Calculations on Al2As2MgS [Cmc21, No. 36] with HSE06 yield a formation energy of -0.86 eV per atom.
With r²SCAN, we obtain for BeB2 [Cmcm] a formation energy of -0.11 eV per atom. In the lab, BeB2 (phase not stated) shows a formation enthalpy of -15.5 kcal/mol (298 K).
Calculations on Sc5Si6 [Cmmm, No. 65] with r²SCAN yield a formation energy of -0.76 eV per atom.
Calculations on Lu2HgS4 [Fd-3m] with r²SCAN yield a formation energy of -1.74 eV per atom.
Calculations on In3O6Sn [Ibca, No. 73] with r²SCAN yield a formation energy of -1.72 eV per atom.
With r²SCAN, we obtain for Mg2MnO8Ti3 [R3m, No. 160] a formation energy of -3.00 eV per atom.
Calculations on Be2ClF7 [Cc, No. 9] with r²SCAN+rVV10 yield a formation energy of -2.38 eV per atom.
Calculations on KTlIn2TeSe3 [P21] with r²SCAN+rVV10 yield a formation energy of -0.83 eV per atom.
Calculations on Cs2AlTiO3N [R3] with r²SCAN yield a formation energy of -2.35 eV per atom.
Calculations on O6SnTi2 [C2/c, No. 15] with r²SCAN yield a formation energy of -2.82 eV per atom.
Calculations on SrPb2 [P-3m1] with optB86b-vdW yield a formation energy of -0.39 eV per atom.
With r²SCAN, we obtain for CNTi2 [I41/amd, No. 141] a formation energy of -1.51 eV per atom.
Calculations on GeInNaSe4 [I-4, No. 82] with r²SCAN+rVV10 yield a formation energy of -0.70 eV per atom.
With r²SCAN+rVV10, we obtain for AcKS2 [R-3m, No. 166] a formation energy of -2.19 eV per atom.
Calculations on LaCrOS2 [Pnma] with r²SCAN yield a formation energy of -2.29 eV per atom.
With r²SCAN+D4, we obtain for AuSbTe4 [P-3m1] a formation energy of -0.05 eV per atom.
Calculations on Au8Ga14K [P-3m1, No. 164] with r²SCAN yield a formation energy of -0.22 eV per atom.
With r²SCAN+rVV10, we obtain for GeTe2Tl [Pbam, No. 55] a formation energy of -0.16 eV per atom.
With r²SCAN+U, we obtain for Mg9Fe3Al8Si12O48 [C2] a formation energy of -3.08 eV per atom.
Calculations on PbRb2S4Zn [I-42m, No. 121] with r²SCAN yield a formation energy of -0.90 eV per atom.
With r²SCAN, we obtain for Pd6Te5Se [P-62m] a formation energy of -0.34 eV per atom.
Calculations on AsNiTe [P213, No. 198] with r²SCAN yield a formation energy of -0.19 eV per atom.
With r²SCAN, we obtain for Sc6ZrN7 [R-3m] a formation energy of -2.16 eV per atom.
Calculations on O6Pb2SbSc [R3, No. 146] with revTPSS yield a formation energy of -1.83 eV per atom.